When LaRh3Sb2 in C2/m is calculated with r2SCAN, harmonic, the top of the phonon spectrum by r2SCAN is 255 cm⁻¹, the lowest phonon among the waves that double the cell (negative if imaginary) by r2SCAN is 35 cm⁻¹, the ratio of the lowest phonon gap's upper edge to its lower (1 if there is no gap) by r2SCAN is 1.03, the root-mean-square displacement of Sb along one axis at 0 K by r2SCAN is 0.0333 Å, the mean frequency of Sb's vibrations by r2SCAN is 155 cm⁻¹ and the mean force constant of Sb by r2SCAN is 197 N/m.

When the Li-Hf-Pd compound LiHfPd in P4/nmm is calculated with r²SCAN, the density is 9.47 g/cm³, the energy above competing phases is -19 meV/atom, the cohesive energy is 4.50 eV/atom and the states at Fermi level is 0.34 per eV per atom.

When Mg2CdTe3 in Cc is calculated with an independent-particle absorption spectrum (r2SCAN, shifted to G0W0's gap), the calculated height of the onset of absorption above the band gap is 0.03 eV, the birefringence at 589 nm is 0.009 and the refractive index at 589 nm is 2.43.

When the Th5GeSe4(1 0 3) surface in Immm is calculated with r²SCAN (remark: perhaps lowered by a distortion), the surface energy is 0.93 J/m².

We ran r²SCAN on Ca4Hg3Bi in I4/mmm and found that its density is 7.28 g/cm³, its energy above competing phases is 13 meV/atom, its cohesive energy is 2.22 eV/atom and its states at Fermi level is 0.32 per eV per atom.

We ran r2SCAN, harmonic on V2BC in Cmcm and found that its lowest optical phonon at Γ (negative if imaginary) by r2SCAN is 180 cm⁻¹, its highest phonon at Γ without the LO shift by r2SCAN is 825 cm⁻¹, its lowest phonon among the waves that double the cell (negative if imaginary) by r2SCAN is 104 cm⁻¹, its most imaginary phonon (negative, or 0 if there is none) by r2SCAN is 0 cm⁻¹, its top of the phonon spectrum by r2SCAN is 840 cm⁻¹ and its mean phonon frequency by r2SCAN is 449 cm⁻¹.

We ran r²SCAN on Zn2SiSe4 in I-42m and found that its lattice thermal conductivity in its best direction at 300 K by the Boltzmann equation in r2SCAN is 9.81 W/(m K).

When the POBr3(0 1 0) surface in Pnma is calculated with r2SCAN+rVV10, the ionization potential is 7.08 eV.

When In2GeTe in I-42d is calculated with r²SCAN, the lattice thermal conductivity in r2SCAN at 300 K in the best direction is 5.70 W/(m K).

When the Eu-Ga-Sn compound EuGaSn in P63/mmc is calculated with r2SCAN, quasi-harmonic to first order, the mean linear thermal expansion at 300 K by r2SCAN is 14.4 10⁻⁶/K, the mean linear thermal expansion from 300 to 1000 K by r2SCAN is 14.7 10⁻⁶/K, the mean Grüneisen parameter at 300 K by r2SCAN is 1.25 and the thermal pressure coefficient at 300 K by r2SCAN is 1.89 MPa/K.

When C6O3N6 in P212121 is calculated with r2SCAN+rVV10, the net magnetic moment is 0.00 μB per atom.

When InGeTe3 in R-3 is calculated with r2SCAN+rVV10, the formation energy is -0.27 eV per atom.

We ran Slack's formula on r2SCAN+rVV10's elastic constants on lithium yttrium sulfide (Li5YS4) in C2/m and found that its lattice thermal conductivity at 300 K by Slack's formula is 8.56 W/(m K).

When magnesium tin antimonide (MgSn2Sb2) in Cmc21 is calculated with r2SCAN+rVV10, the ratio of the second-greatest to the greatest of the three principal plasma energies is 0.99, the share of sunlight that a flat surface absorbs is 33 %, the transmittance of daylight through a film 10 nm thick is 11 %, the plasmonic quality −ε1/ε2 at 633 nm is 0.08, the reflectance at 633 nm is 65 % and the contrast of the reflectance between polarisations at 633 nm is 12 points.

When ZnNi2O3(O2) in C2/m is calculated with r²SCAN, the formation energy is -0.98 eV per atom.

When Zn2PbGeAs4 in I-4 is calculated with r²SCAN, the volume is 24.5 Å³ per atom.

We ran r2SCAN, with independent particles on beta-CoGa and found that its film's extinction coefficient k at 248 nm is 1.85 and its film's refractive index n at 248 nm is 3.14.

When magnesium indium oxide (MgIn2O4) in Pnma is calculated with r2SCAN, of the electrons alone, at long wavelengths, the birefringence is 0.035 and the refractive index is 2.043.

We ran AMSET, without screening, in r2SCAN with spin-orbit coupling on Bi2OS2 in P4/nmm (temperature: 300, carriers: holes, doping: 19) and found that its mobility of holes at 300 K by AMSET is 130 cm²/(V s), its Seebeck coefficient with 10¹⁹ holes per cm³ at 300 K by AMSET is 254 μV/K and its peak power factor with holes at 300 K by AMSET is 14.7 μW/(cm K²).

When Li4Mn3Ti5O16 in Cm is calculated with r2SCAN+U, the volume is 10.4 Å³ per atom.

We ran r²SCAN on the V-Ir compound V7Ir in Im-3m and found that its density is 8.62 g/cm³, its energy above competing phases is 12 meV/atom, its cohesive energy is 5.28 eV/atom and its states at Fermi level is 1.26 per eV per atom.

When lanthanum magnesium zinc phosphide (LaMg2ZnP3) in P63/mmc is calculated with r2SCAN's bands fitted to HSE06's (with spin-orbit coupling), the band gap of the bands used, in HSE06 with spin-orbit coupling is 1.08 eV.

We ran Slack's formula on r2SCAN's elastic constants on cesium yttrium mercury selenide (CsYHgSe3) in Cmcm and found that its lattice thermal conductivity at 300 K by Slack's formula is 1.6 W/(m K).

We ran HSE06 on AgCu2SbTe4 in I-42m and found that its calculated band gap is 0.31 eV.

When ScZrNi2SnSb in R3m is calculated with r²SCAN, the formation energy is -0.86 eV per atom.

We ran r²SCAN on the Mg-Ga compound MgGa in I41/a and found that its resistivity at 300 K of a square wire 8 nm wide in r2SCAN, with any correction for spin-orbit coupling is 37.9 μΩ cm, its Drude lifetime of the electrons at 300 K in r2SCAN, with any correction for spin-orbit coupling is 8.3 fs, its phonon-limited resistivity at 77 K by Ziman's formula in r2SCAN, with any correction for spin-orbit coupling is 4.23 μΩ cm, its plasma energy in r2SCAN, with any correction for spin-orbit coupling is 5.04 eV, its rise of the phonon-limited resistivity with temperature at 300 K in r2SCAN, with any correction for spin-orbit coupling is 0.355 % per K and its ratio of the highest to the lowest resistivity by direction is 1.71.

We ran r²SCAN on Zr4CN in I41md and found that its formation energy is -1.04 eV per atom.

We ran Ziman's formula (on r2SCAN's electron-phonon coupling, with PBEsol's spin-orbit correction) on the Ta-W compound TaW in Fd-3m and found that its rise of the phonon-limited resistivity with temperature at 300 K in r2SCAN, with any correction for spin-orbit coupling is 0.362 % per K.

When tin oxide (Sn2O3) in P21/c is calculated with HSE06, the calculated band gap is 2.59 eV.

When the Ti-Mo-Re compound Ti4MoRe5 in P4/mmm is calculated with r²SCAN, the density is 13.48 g/cm³, the energy above competing phases is 34 meV/atom, the cohesive energy is 6.61 eV/atom and the states at Fermi level is 0.59 per eV per atom.

We ran r²SCAN on molybdenum cadmium carbide (Mo2CdC) in P63/mmc and found that its formation energy is 0.06 eV per atom.

When Sc3TaN4 in Cmmm is calculated with PBEsol, the bulk modulus is 250 GPa.